| Compound | Symmetry | Case | Theory | Remark | Result |
|---|---|---|---|---|---|
| rhombohedral Sc3Ti13C8 | R-3m, #166 | - | r²SCAN | - | shear modulus 77 GPa; Young's modulus 194 GPa |
| rhombohedral Be2GaAlSbAsTe2 | R3m, #160 | Be_Ga | a hydrogen-like model (on r²SCAN+rVV10's band mass) | a hydrogen-like estimate | defect's acceptor level, above the valence-band top 0.05 eV; defect's deepest level, from the nearer band edge 0.05 eV |
| cubic Mo5O12 | Ia-3d, #230 | - | r²SCAN+U | - | net magnetic moment 0.00 μB/atom |
| tetragonal Ba3Sc10Ru8 | P4/mmm, #123 | - | r²SCAN | the magnetic order is undecided | largest atomic moment 0.08 μB; magnetisation 0.00 T; size of the spin polarisation at Fermi level 8 % |
| hexagonal KBC7 | P6/mmm, #191 | - | r²SCAN | - | formation energy -0.05 eV/atom |
| trigonal Y3RhSb3 | P3m1, #156 | - | r²SCAN | - | formation energy -1.24 eV/atom |
| W6Re2PtC7 | P-6m2 | - | r²SCAN | - | density 16.63 g/cm³; energy above competing phases 60 meV/atom; cohesive energy 7.74 eV/atom; states at Fermi level 0.23 per eV per atom |
| trigonal KLaMg3Sb4O15 | P-3, #147 | - | r²SCAN | - | calculated least direct gap 2.92 eV |
| hexagonal tantalum monophosphide (TaP) | P6_3/mmc, #194 | - | r²SCAN | - | volume 15.7 Å³/atom |
| LiSrAlN2 | P21/c | (101) surface | r²SCAN | - | surface energy 1.02 J/m2 |
| orthorhombic thallium(I) orthovanadate (Tl3VO4) | Imm2, #44 | (110)-oriented surface | r²SCAN | - | surface energy 0.26 J/m2 |
| rhombohedral Ti3Nb2Ru2(11-20) | R-3m, #166 | - | r²SCAN | - | surface energy 2.37 J/m2 |